the first transition state in the aqueous cleavage of the Si-Si bond of SiH(GeH3)2-SiH3 (a cluster model of SiGe) by OH⁻ (3 further explicit waters, etchant at 1 mol/L, associative path; at this point: Si-O forms) was studied in B3LYP-D4/C-PCM, where its Si-Si distance (bond to the leaving group) equals 2.333 Å, its magnitude of the imaginary frequency equals 112 cm-1, its Si-O distance (forming bond) equals 2.394 Å and its angle between the forming bond and the bond to the leaving group equals 79 degrees. the first transition state in the aqueous cleavage of the Si-Si bond of SiH2(SiH3)-SiH3 (a cluster model of silicon) by HO2⁻ (keeping its O-O bond) (3 further explicit waters, etchant at 1 mol/L, associative path; at this point: Si-O forms) was studied in B3LYP-D4/C-PCM, where its Si-Si distance (bond to the leaving group) equals 2.342 Å, its magnitude of the imaginary frequency equals 89 cm-1, its Si-O distance (forming bond) equals 2.347 Å and its angle between the forming bond and the bond to the leaving group equals 86 degrees. the first transition state in the aqueous cleavage of the Si-Si bond of Si(OH)3-SiH3 (a cluster model of silicon) by OH⁻ (1 further explicit water, etchant at 1 mol/L, associative path; at this point: Si-O forms and H transfer) was studied in B3LYP-D4/C-PCM, where its Si-Si distance (bond to the leaving group) equals 2.336 Å, its magnitude of the imaginary frequency equals 188 cm-1, its Si-O distance (forming bond) equals 2.356 Å and its angle between the forming bond and the bond to the leaving group equals 79 degrees. Within B3LYP-D4/C-PCM, the second transition state in the aqueous cleavage of the Si-Si bond of Si(OSiH3)(SiH3)2-SiH3 (a cluster model of silicon under its native oxide) by water (3 further explicit waters, in pure water, associative path; at this point: Si-Si breaks) is found to have a Si-Si distance (bond to the leaving group) of 3.552 Å and a magnitude of the imaginary frequency of 54 cm-1. the third transition state in the aqueous cleavage of the Si-Si bond of SiF-Si at a corner of a ten-atom cage cut from silicon and capped with H, as on a (111) face (a cluster model of silicon) by HF (3 further explicit waters, etchant at 1 mol/L, associative path; at this point: H transfer) was studied in B3LYP-D4/C-PCM, where its Si-Si distance (bond to the leaving group) equals 3.804 Å and its magnitude of the imaginary frequency equals 108 cm-1. Within ωB97X-D3(BJ), the gas-phase silylation reaction SiCl(CH3)3 + Si2H6 → CH3Si(CH3)2SiH3 + SiH3Cl is found to have a Si-Si distance (new bond in the first product) of 2.33 Å, a Si-Si Mayer bond order (new bond in the first product) of 0.93, a Hirshfeld charge on the Si at the reaction site in the first product of 0.29 e, a Si-Cl distance (new bond in the second product) of 2.05 Å, a Si-Cl Mayer bond order (new bond in the second product) of 1.13 and a Hirshfeld charge on the Si in the second product of 0.34 e. the second transition state in the aqueous cleavage of the Si-Si bond of Si(SiH3)(OH)F-SiH3 (a cluster model of silicon) by HF2⁻ (3 further explicit waters, etchant at 1 mol/L, associative path; at this point: Si-Si breaks) was studied in B3LYP-D4/C-PCM, where its Si-Si distance (bond to the leaving group) equals 3.222 Å and its magnitude of the imaginary frequency equals 136 cm-1. the first transition state in the aqueous oxidation of the Si-Si bond of SiH2(OH)-SiH2BH3⁻ (a cluster model of boron-doped silicon) by HO2⁻ (3 further explicit waters, etchant at 1 mol/L, multistep oxidation; at this point: Si-O forms) was studied in B3LYP-D4/C-PCM (remark: continuum solvation is poor at so high a charge), where its Si-Si distance (bond to the leaving group) equals 2.352 Å, its magnitude of the imaginary frequency equals 55 cm-1, its Si-O distance (forming bond) equals 2.252 Å and its angle between the forming bond and the bond to the leaving group equals 85 degrees. the transition state in the aqueous oxidation of the Si-Si bond of SiH(SiH3)2-SiH3 (a cluster model of silicon) by Cl2 (3 further explicit waters, etchant at 1 mol/L, one-step oxidation; at this point: Si-Cl forms, Si-O forms, Si-Si breaks, Cl-Cl breaks and H transfer) was studied in B3LYP-D4/C-PCM, where its Si-Si distance (bond to the leaving group) equals 2.432 Å, its magnitude of the imaginary frequency equals 173 cm-1, its Si-Cl distance (forming bond) equals 2.789 Å and its angle between the forming bond and the bond to the leaving group equals 162 degrees. the second intermediate in the aqueous cleavage of the Si-Si bond of Si(GeH3)(SiH3)(OH)-SiH3 (a cluster model of SiGe) by OH⁻ (3 further explicit waters, etchant at 1 mol/L, associative path; at this point: with the bond broken and a new group on the center) was studied in B3LYP-D4/C-PCM, where its Si-Si distance (bond to the leaving group) equals 4.102 Å. Within B3LYP-D4/C-PCM, the second transition state in the aqueous cleavage of the Si-Si bond of Si(OH)3-SiH3 (a cluster model of silicon) by F⁻ (3 further explicit waters, etchant at 1 mol/L, associative path; at this point: Si-Si breaks) is found to have a Si-Si distance (bond to the leaving group) of 3.102 Å and a magnitude of the imaginary frequency of 136 cm-1. the third transition state in the aqueous cleavage of the Si-Si bond of Si(SiH3)2(OH)-SiH3 (a cluster model of silicon) by OH⁻ (1 further explicit water, etchant at 1 mol/L, associative path; at this point: H transfer) was studied in B3LYP-D4/C-PCM, where its Si-Si distance (bond to the leaving group) equals 3.947 Å and its magnitude of the imaginary frequency equals 1202 cm-1. Within B3LYP-D4/C-PCM, the third transition state in the aqueous cleavage of the Si-Si bond of Si(OH)3-SiH3 (a cluster model of silicon) by HO2⁻ (keeping its O-O bond) (3 further explicit waters, etchant at 1 mol/L, associative path; at this point: H transfer) is found to have a Si-Si distance (bond to the leaving group) of 4.816 Å and a magnitude of the imaginary frequency of 964 cm-1. the second intermediate in the aqueous cleavage of the Si-Si bond of SiH(OSiH3)(SiH3)-SiH3 (a cluster model of silicon's native oxide) by HF2⁻ (3 further explicit waters, etchant at 1 mol/L, associative path; at this point: with the bond broken and a new group on the center) was studied in B3LYP-D4/C-PCM, where its Si-Si distance (bond to the leaving group) equals 3.989 Å, its Si-F distance (new bond) equals 1.641 Å and its angle between the new bond and the bond to the leaving group equals 88 degrees. Within B3LYP-D4/C-PCM, the second transition state in the aqueous cleavage of the Si-Si bond of SiH2(OH)-SiH2CH3 (a cluster model of carbon-doped silicon) by F⁻ (3 further explicit waters, etchant at 1 mol/L, associative path; at this point: Si-Si breaks) is found to have a Si-Si distance (bond to the leaving group) of 3.213 Å and a magnitude of the imaginary frequency of 66 cm-1. gaseous Si2Cl6 (name: hexachlorodisilane (HCDS)) was studied in ωB97X-D3(BJ), where its Si-Si distance equals 2.306 Å, its Si-Cl distance (center to ligand) equals 2.028 Å, its Cl-Si-Cl angle (at the central atom) equals 110 degrees and its Cl-Si-Si angle (at the central atom) equals 109 degrees.